Computed values

Calculations on CaCdCu4O6 (space group Pmm2) (+0.5% biaxial strain in the (001) plane) with vdW-DF3-opt1 yield an average DOS within approximately ±0.4 eV of the Fermi level of 0.290 states/eV per atom.
With optPBE-vdW, we obtain for Ta2IrNi8 (space group C2/m) (+1.5% biaxial strain in the (001) plane) an average DOS within approximately ±0.4 eV of the Fermi level of 1.010 states/eV per atom.
Calculations on Pt10SnPb (space group Pmmm) with LDA yield an average DOS within approximately ±0.4 eV of the Fermi level of 0.858 states/eV per atom.
Calculations on LiTaO2 (space group P-6m2) with AM05 yield an average DOS within approximately ±0.4 eV of the Fermi level of 0.469 states/eV per atom.
With PBEsol, we obtain for W4NiRhAl6 (space group P-3m1) an average DOS within approximately ±0.4 eV of the Fermi level of 0.379 states/eV per atom.
Calculations on IrCoCu2Al6 (space group P-3m1) (P-3m1 order with 0% unlike pairs) with r²SCAN-L yield an average DOS within approximately ±0.4 eV of the Fermi level of 0.285 states/eV per atom.
Calculations on FeNi7B4 (space group Cmm2) (+3% shear strain between [001] and [010]) with HSE06 yield an average DOS within approximately ±0.4 eV of the Fermi level of 0.239 states/eV per atom, a degree of spin polarisation around EF of -11.54 % and a maximum spin magnetic moment on a single atom of 3.028 μB.
Calculations on V6PdSn (space group P3) with HSE06 yield an average DOS within approximately ±0.4 eV of the Fermi level of 0.737 states/eV per atom.
With GFN1-xTB (tight binding), we obtain for Si2CGe (space group Cmm2) (+2% uniaxial strain along [001]) an average DOS within approximately ±0.4 eV of the Fermi level of 0.059 states/eV per atom.
Calculations on Ru2Si3Ge (space group Pn-3m) (on the lattice of Co2Si3Ge) with r2SCAN yield an average DOS within approximately ±0.4 eV of the Fermi level of 0.493 states/eV per atom.
Calculations on Mn4Pd8MgZnBi2 (space group C2/m) with r2SCAN yield an average DOS within approximately ±0.4 eV of the Fermi level of 0.357 states/eV per atom, a degree of spin polarisation around EF of -8.18 %, a G_VRH of 28.37 GPa, a Young's modulus (Voigt–Reuss–Hill average) of 78.55 GPa, a maximum spin magnetic moment on a single atom of 4.292 μB and a Hill-averaged Poisson ratio of 0.385.
Calculations on WHfS2Te2 (space group P-3m1) (at 3 GPa) with mBEEF yield an average DOS within approximately ±0.4 eV of the Fermi level of 0.428 states/eV per atom.
With PBEsol, we obtain for MoMnAs (space group P42/mmc) an average DOS within approximately ±0.4 eV of the Fermi level of 0.514 states/eV per atom and an E − E(F-43m ordering) of 189.7 meV per atom.
With HSE06, we obtain for Y2ScHf3Ir6 (space group Immm) an average DOS within approximately ±0.4 eV of the Fermi level of 0.381 states/eV per atom.
With r2SCAN, we obtain for Si5S6 (space group C2/m) an average DOS within approximately ±0.4 eV of the Fermi level of 0.282 states/eV per atom.
Calculations on Au3NbTe4 (space group Imm2) with PBEsol yield an average DOS within approximately ±0.4 eV of the Fermi level of 0.368 states/eV per atom and an E − E(P-43m ordering) of 141.2 meV per atom.
With MS-B86bl, we obtain for HfCuSi (space group Pnma) an average DOS within approximately ±0.4 eV of the Fermi level of 0.406 states/eV per atom.
Calculations on Mg4Pd3Cu (space group Cmmm) with HSE06 yield an average DOS within approximately ±0.4 eV of the Fermi level of 0.296 states/eV per atom.
Calculations on Al13C2 (space group R-3m) with PBEsol yield an average DOS within approximately ±0.4 eV of the Fermi level of 0.326 states/eV per atom, a G_VRH of 19.25 GPa, a Young's modulus (Voigt–Reuss–Hill average) of 52.87 GPa, an elastic modulus C11 of 90.85 GPa, an elastic modulus C12 of 53.17 GPa and an elastic modulus C13 of 54.24 GPa.
Calculations on Mn2AuCuN (space group P4/mmm) with r2SCAN yield an average DOS within approximately ±0.4 eV of the Fermi level of 0.319 states/eV per atom and a maximum spin magnetic moment on a single atom of 3.805 μB.
Calculations on Mo3ReS6Te2 (space group Imm2) with LDA yield an average DOS within approximately ±0.4 eV of the Fermi level of 0.287 states/eV per atom.
Calculations on Sc3Fe2Co6Ni (space group R-3m) with PBEsol (remark: doubtful) yield an average DOS within approximately ±0.4 eV of the Fermi level of 1.269 states/eV per atom.
Calculations on LaCu4Sn2 (space group I4/mcm) (on the lattice of SrCu4Sn2) with r2SCAN yield an average DOS within approximately ±0.4 eV of the Fermi level of 0.281 states/eV per atom.
Calculations on W5MoN6 (space group P3m1) (+2% biaxial strain in the (0001) plane) with WC yield an average DOS within approximately ±0.4 eV of the Fermi level of 0.700 states/eV per atom.